* Ga6AlN2As5 in #8: GFN1-xTB (tight binding) lowest zone-centre optic mode frequency (negative when imaginary) 49.59 1/cm
* Ge2Si in #119, +2% biaxial (110) strain at constant perpendicular cell length: PET-MAD-S 1.6 (machine-learned potential) lowest zone-centre optic mode frequency (negative when imaginary) 86.67 1/cm
* K2PdC2 in #164, at the lattice parameters of Rb2PdC2: GGA-PBEsol lowest zone-centre optic mode frequency (negative when imaginary) 45.25 1/cm
* Ga2TeS in P-6m2, +1.5% biaxial strain in the (0001) plane: PBE+D3(BJ) (remark: doubtful: differences from other cells or methods may come from unequal k-meshes, smearings or other settings) lowest zone-centre optic mode frequency (negative when imaginary) 22.41 1/cm
* SnCdO2 in #99: LDA lowest zone-centre optic mode frequency (negative when imaginary) 115.1 1/cm
* wurtzite SiGe: GFN1-xTB (tight binding) lowest zone-centre optic mode frequency (negative when imaginary) 62.38 1/cm
* BaHF in F-43m: SevenNet-l3i5 (machine-learned potential) lowest zone-centre optic mode frequency (negative when imaginary) 178.6 1/cm
* GaS in #166, under uniaxial strain of -3% in the [1-100] direction: PBE+D3(BJ) lowest zone-centre optic mode frequency (negative when imaginary) 69.02 1/cm
* AgLiS in Cmcm: GGA-PBEsol lowest zone-centre optic mode frequency (negative when imaginary) 27.27 1/cm
* CoPtNi2 in C2/m: PET-OMat-S (machine-learned potential) lowest zone-centre optic mode frequency (negative when imaginary) 120.0 1/cm
* ZrRu3B2 in #191: SevenNet-l3i5 (machine-learned potential) lowest zone-centre optic mode frequency (negative when imaginary) 26.05 1/cm
* CsLiPb2Br6 in #123: PET-OMAD-S (machine-learned potential) lowest zone-centre optic mode frequency (negative when imaginary) -159.9 1/cm
* ThRu2Ge2 in #139, under uniaxial strain of +1.6% in the [110] direction: GGA-PBEsol lowest zone-centre optic mode frequency (negative when imaginary) 88.99 1/cm
* fluorite-type PtAl2 in Fm-3m: GGA-PBE lowest zone-centre optic mode frequency (negative when imaginary) 229.2 1/cm
* BN in #42, under uniaxial strain of +2% in the [010] direction: GFN1-xTB (tight binding) lowest zone-centre optic mode frequency (negative when imaginary) 636.3 1/cm
* Na2CoMnO4 in I-4m2: PET-OMat-S (machine-learned potential) lowest zone-centre optic mode frequency (negative when imaginary) -92.04 1/cm